Relaxed structures from a DFT study of the aqueous cleavage of the Sn-O bond of Sn(CH3)2(OH)-OSn(OH)2CH3 (a cluster model of a tin-oxo resist) by acid hydrolysis with H3O⁺; 3 further explicit waters, hydrolysis

They can include metastable forms and fragments. Learned potentials proposed many of the starting structures.

The reactants' complex (3 C, 21 H, 8 O and 2 Sn atoms, charge +1, singlet), relaxed in B3LYP-D4 in a continuum of water:
34
pbc="F F F"
C 0.813 -3.591 1.509
Sn -0.104 -1.676 1.488
O -2.098 -1.594 1.188
O 0.096 -0.513 3.137
O 0.487 -0.37 0.132
Sn 0.093 1.614 0.029
C 1.695 2.605 -0.952
C -1.683 2.167 1.061
O -1.029 1.208 -1.875
O 0.64 0.245 -3.713
O 1.172 1.724 2.159
O -2.867 -0.602 -1.22
O 1.932 -1.287 -1.891
H 0.316 -4.192 2.282
H 0.677 -4.033 0.514
H 1.877 -3.448 1.739
H -2.552 -2.416 1.436
H 0.465 -0.985 3.902
H 1.277 3.31 -1.683
H 2.296 1.84 -1.462
H 2.301 3.137 -0.207
H -2.49 2.316 0.331
H -1.936 1.348 1.748
H -1.496 3.091 1.625
H -1.744 0.531 -1.692
H -3.739 -0.2 -1.09
H 1.17 -0.36 -3.128
H 0.225 -0.332 -4.372
H 2.138 1.644 2.107
H 0.861 0.922 2.67
H -0.454 0.837 -2.608
H -2.614 -0.968 -0.331
H 2.851 -1.02 -1.738
H 1.424 -0.952 -1.097

The products' complex (3 C, 21 H, 8 O and 2 Sn atoms, charge +1, singlet), relaxed in B3LYP-D4 in a continuum of water:
34
pbc="F F F"
C -1.659 1.306 4.486
Sn -0.647 0.471 2.818
O 0.77 -0.92 3.167
O -1.73 -0.727 1.601
O 0.202 1.808 1.616
Sn -0.095 0.259 -2.006
C 0.668 -1.03 -3.515
C -1.845 1.416 -1.672
O -0.792 -1.397 -0.74
O 1.041 -3.246 -0.253
O 0.88 2.214 -3.076
O 1.334 0.667 -0.599
O 2.395 -1.285 0.98
H -2.46 1.953 4.103
H -2.07 0.479 5.079
H -0.93 1.885 5.067
H 1.277 -0.734 3.975
H -2.661 -0.459 1.541
H -0.178 -1.503 -4.033
H 1.273 -0.447 -4.22
H 1.281 -1.793 -3.016
H -1.937 2.18 -2.455
H -1.744 1.889 -0.685
H -2.715 0.746 -1.683
H -1.155 -1.135 0.165
H 1.998 1.293 -0.928
H 1.645 -2.599 0.208
H 1.512 -3.51 -1.058
H 1.661 2.024 -3.623
H 0.262 2.678 -3.666
H -0.129 -2.137 -0.59
H 0.618 1.387 0.819
H 1.864 -1.168 1.805
H 2.066 -0.566 0.386

The products' complex (3 C, 21 H, 8 O and 2 Sn atoms, charge +1, singlet), relaxed in B3LYP-D4 in a continuum of water:
34
pbc="F F F"
C 0.016 -4.471 -0.613
Sn -0.046 -2.578 0.351
O -1.699 -1.4 0.325
O -0.297 -3.116 2.321
O 1.69 -1.573 0.733
Sn 0.562 2.107 0.051
C -0.09 1.288 1.902
C 1.547 3.923 -0.448
O 0.187 -1.544 -1.674
O -1.557 2.902 -0.448
O 2.423 0.815 0.121
O 0.226 1.014 -1.646
O -3.003 0.721 -0.706
H 0.933 -4.523 -1.216
H 0.012 -5.254 0.156
H -0.868 -4.558 -1.259
H -2.164 -1.497 1.171
H -0.346 -2.342 2.904
H -0.669 0.381 1.689
H -0.717 2.036 2.407
H 0.792 1.049 2.51
H 1.695 3.945 -1.537
H 0.916 4.766 -0.133
H 2.515 3.957 0.069
H 0.208 -0.522 -1.652
H -1.942 3.476 0.234
H -2.174 2.108 -0.539
H 1.977 -1.747 1.644
H -2.472 -0.06 -0.391
H 2.162 -0.151 0.328
H 0.983 -1.821 -2.156
H -0.526 1.345 -2.161
H -3.212 0.533 -1.633
H 2.938 0.793 -0.703
